{"formula": "tetragonal tantalum niobium oxide TaNb2O6", "sg": "P42/mnm, no. 136", "xc": "hybrid DFT (HSE06)", "computed E_g^dir [eV]": 0.75, "volumetric mass density [g/cm3]": 7.21, "E_hull (compound itself excluded from the hull) [meV per atom]": 49}
{"formula": "KAgPS3", "sg": "C2/m", "xc": "hybrid DFT (HSE06)", "computed E_g^dir [eV]": 2.57}
{"formula": "tetragonal AgCuZnGeTe4", "sg": "I-4, no. 82", "xc": "hybrid DFT (HSE06)", "computed E_g^dir [eV]": 0.42, "computed SOC-corrected band gap [eV]": 0.19, "volumetric mass density [g/cm3]": 5.84, "E_hull (compound itself excluded from the hull) [meV per atom]": 20}
{"formula": "Ra2WO5", "sg": "Pnma", "xc": "hybrid DFT (HSE06)", "computed E_g^dir [eV]": 4.29}
{"formula": "Ge5Si11", "sg": "P1", "xc": "r2SCANh", "computed E_g^dir [eV]": 1.48, "volumetric mass density [g/cm3]": 3.36, "E_hull (compound itself excluded from the hull) [meV per atom]": 7}
{"formula": "monoclinic iron(II) oxide (FeO)", "sg": "C2/c, no. 15", "expt.": "FeO (cubic, Fm-3m): density 6 g/cm³ (298 K)", "xc": "hybrid DFT (HSE06)", "computed E_g^dir [eV]": 2.29, "volumetric mass density [g/cm3]": 5.85, "E_hull (compound itself excluded from the hull) [meV per atom]": -11}
{"formula": "ZnIn2GeN4", "sg": "Pc", "xc": "hybrid DFT (HSE06)", "computed E_g^dir [eV]": 1.66, "computed SOC-corrected band gap [eV]": 1.66}
{"formula": "tetragonal silver beryllium tin sulfide Ag2BeSnS4", "sg": "I-4, no. 82", "xc": "hybrid DFT (HSE06)", "computed E_g^dir [eV]": 2.09}
{"formula": "triclinic bismuth palladium bromide Bi14PdBr16", "sg": "P-1, no. 2", "xc": "hybrid DFT (HSE06)", "computed E_g^dir [eV]": 1.55, "computed SOC-corrected band gap [eV]": 1.13}
{"formula": "rhombohedral zinc beryllium sulfide ZnBeS2", "sg": "R3m, no. 160", "xc": "hybrid DFT (HSE06)", "computed E_g^dir [eV]": 4.48}
{"formula": "CuPt-ordered Ga0.5Al0.5As", "xc": "HSE06+D3", "computed E_g^dir [eV]": 1.93, "computed SOC-corrected band gap [eV]": 1.82, "volumetric mass density [g/cm3]": 4.63, "E_hull (compound itself excluded from the hull) [meV per atom]": 4}
{"formula": "monoclinic lead titanium oxide PbTi2O6", "sg": "C2/m, no. 12", "xc": "DFT (r2SCAN)", "computed E_g^dir [eV]": 1.58}